Computed values

r2SCAN meta-GGA gives Cs3O4Sb (P21/m) a volume per atom of 25.4 Å^3/atom.

r2SCAN meta-GGA gives PtPb3 (Cmcm) a formation energy per atom of -0.17 eV atom⁻¹.

Our DFT code (PBEsol) predicts that HfO2: monoclinic HfO2 with 1 Mg and 1 O added, in charge state +2, structure 8a713b has an energy change from the start of -0.36 eV.

evGW0 gives Li2O2Sr (P-3m1) a calculated bandgap energy of 6.41 eV.

r2SCAN+rVV10 predicts that O7Pt2Tl2 pyrochlore has a volume per atom of 11.9 Å^3/atom.

VASP (HSE06, coarse mesh) predicts that In4AsP3 (ε = +1.8%) has a log₁₀ C_eeh (direct) of -30.23 cm⁶/s and a height of the lowest X or L valley of 0.897 eV.

r2SCAN meta-GGA predicts that the In3Rh3Sn4 (110) surface (Im-3m) has a surface energy of 1.03 J m-2.

DD-r2SCANH with spin-orbit coupling predicts that Cs3F4H2I (Amm2) has a lowest direct band-to-band transition energy minus band gap in DD-r2SCANH of 0.00 eV.

RPBE predicts that the Ni4PSi (010) surface (Pmc21) has a RPBE adsorption energy of H of -0.39 eV.

r2SCAN meta-GGA predicts that LaN5Zr3 (Cm) has a calculated minimum direct energy gap of 1.21 eV.

VASP (PBEsol) predicts that Co-segregated Σ5(310) grain boundary in Al (two solute atoms) has a boundary energy σGB of -0.179 J m-2, a work per unit area to separate the interface into two free surfaces of 2.28 J m-2 and a grain boundary excess volume per unit area of 0.843 angstrom.

HSE06 hybrid DFT predicts that Ba2AlNbO6 (Fm-3m) has a calculated bandgap energy of 4.48 eV.